## Ba₂Cu₃O₅ in Cmmm, no. 65
r2SCAN meta-GGA results
volume: 14.9 Å³ per atom

## Ca4RuO6 in R-3c
SevenNet-l3i5 (machine-learned potential) results
volume: 13.1 Å³ per atom

## Ba₃ZnHgP₄ in Cm, no. 8
PET-OMAD-S (machine-learned potential) results
volume: 25.9 Å³ per atom

## VAu₃ in Pm-3m, no. 221
r2SCAN meta-GGA results
volume: 17.1 Å³ per atom